Task: estimate the r2SCAN meta-GGA result for monoclinic Ga₂PtBa₃ (C2/c).
Answer: mean Bader basin volume (Ba) 32.4 Å³, mean Bader basin volume (Pt) 37.0 Å³ and mean Bader basin volume (Ga) 32.8 Å³

Task: estimate the r2SCAN+U result for monoclinic NaVO₅As (P2₁/c).
Answer: elastic constant (C44) 40.5 GPa, elastic constant (C55) 59.2 GPa, elastic constant (C66) 50.4 GPa, elastic constant (C15) 22.9 GPa, elastic constant (C25) 8.0 GPa and elastic constant (C35) 12.7 GPa

Q: What does r2SCAN meta-GGA give for cubic RuTiSr₂O₆ (Fm3̄m)?
A: The nearest neighbours (Ti–O) is 1.95 Å, the nearest neighbours (Ru–O) is 1.97 Å and the nearest neighbours (Sr–O) is 2.77 Å.

Q: What does r2SCAN meta-GGA give for MgTlF₃ fluoroperovskite?
A: The distance to the next valence band is 2.01 eV.

Task: estimate the r2SCAN+U result for Cu3NiO(PO4)2 (P21/c).
Answer: nearest neighbours (P–O) 1.51 Å, nearest neighbours (Cu–O) 1.89 Å and nearest neighbours (Ni–O) 2.01 Å

Task: estimate the r2SCAN meta-GGA result for rhombohedral AlIr₃La₂ (R3̄m).
Answer: states at the Fermi level 0.34 per eV per atom

Task: estimate the r2SCAN meta-GGA result for orthorhombic InScCa (Pnma).
Answer: electrons per atom (filled shells, Sc 3d) 1.7, band centre from the Fermi level (filled shells, Sc 3d) -1.20 eV, electrons per atom (filled shells, In 5s) 1.4, band centre from the Fermi level (filled shells, In 5s) -5.64 eV, electrons per atom (filled shells, In 5p) 3.4 and band centre from the Fermi level (filled shells, In 5p) -1.42 eV

Task: estimate the r2SCAN meta-GGA result for orthorhombic RhVNb (Imma).
Answer: interband ε2 (3 eV) 21 and interband ε2 (5 eV) 12

Task: estimate the r2SCAN meta-GGA result for tetragonal BiAl₂Sc₅ (I4/mcm).
Answer: electrons per atom (filled shells, Sc 3d) 1.8, band centre from the Fermi level (filled shells, Sc 3d) -1.46 eV, electrons per atom (filled shells, Al 3p) 2.7, band centre from the Fermi level (filled shells, Al 3p) -1.97 eV, electrons per atom (filled shells, Bi 6s) 1.6 and band centre from the Fermi level (filled shells, Bi 6s) -11.79 eV

Q: What does r2SCAN meta-GGA give for rhombohedral Al₃PdZr₂ (R3̄m)?
A: The log moment slope with log volume is 0.90 and the hydrostatic bulk modulus is 132 GPa.

Q: What does r2SCAN meta-GGA give for Sr2Mg2Ni15 (R-3m)?
A: The site moments (Sr) is -0.05 μB and the site moments (Mg) is -0.03 μB.

Q: What does r2SCAN meta-GGA give for CsAg3S2 (C2/m)?
A: The electron density of states mass is 0.28 m_e, the effective density of conduction states at 300 K is 3.7e+18 per cm³, the distance to the next conduction band is 1.17 eV, the hole mass is 0.89 m_e, the hole density of states mass is 2.6 m_e and the effective density of valence states at 300 K is 1e+20 per cm³.